Calculated properties

[r2SCAN] YPtAuAg intermetallic (No. 119), +0.5% [001] uniaxial strain: lowest optical phonon at the zone centre (negative if imaginary) = 87.29 cm⁻¹
[PET-OMat-S (machine-learned potential)] scandium gallium arsenide Sc₄GaAs₅ (No. 44): lowest optical phonon at the zone centre (negative if imaginary) = 33.13 cm⁻¹
[HSE06] Ag₂Rb₂SeTe (No. 187), (10-10) in-plane biaxial strain of -3%: lowest optical phonon at the zone centre (negative if imaginary) = 39.44 cm⁻¹
[PBEsol] moganite (O₂Si), (100) in-plane biaxial strain of +1.5%: lowest optical phonon at the zone centre (negative if imaginary) = 51.09 cm⁻¹, mean electronic relative permittivity = 2.420, long-wavelength refractive index (mean over directions) = 1.556; vs lab value: unstrained O2Si (amorphous): electronic permittivity = 2.13 (293 K, square of refractive index); unstrained O2Si (amorphous, fused quartz): refractive index = 1.46 (visible)
[r2SCAN] Mn₄Zn₃GaPb₄ intermetallic (No. 38) (remark: not the ground state): lowest optical phonon at the zone centre (negative if imaginary) = 47.19 cm⁻¹
[r2SCAN] Ge₅Si (No. 4): lowest optical phonon at the zone centre (negative if imaginary) = 64.21 cm⁻¹
[PET-OMat-S+D3(BJ) (machine-learned potential)] sodium iridium selenide NaIrSe₂ (No. 166): lowest optical phonon at the zone centre (negative if imaginary) = 130.9 cm⁻¹
[r2SCAN] magnesium lanthanum hafnium oxide MgLa₂HfO₆ (No. 148), fixed MgLa₂GeO₆ cell: lowest optical phonon at the zone centre (negative if imaginary) = -62.35 cm⁻¹, mean electronic relative permittivity = 4.510, long-wavelength refractive index (mean over directions) = 2.124, birefringence (extraordinary less ordinary index) = -0.086
[PBEsol] europium manganese phosphide EuMn₂P₂ (No. 164), fixed EuMn₂As₂ cell: lowest optical phonon at the zone centre (negative if imaginary) = 111.9 cm⁻¹
[PBEsol] O₈P₂SrV (No. 12): lowest optical phonon at the zone centre (negative if imaginary) = 27.92 cm⁻¹
[r2SCAN] Pb2SeTe (R-3m): lowest optical phonon at the zone centre (negative if imaginary) = 14.26 cm⁻¹
[PBEsol] A15 Cr₃Pt: lowest optical phonon at the zone centre (negative if imaginary) = 86.55 cm⁻¹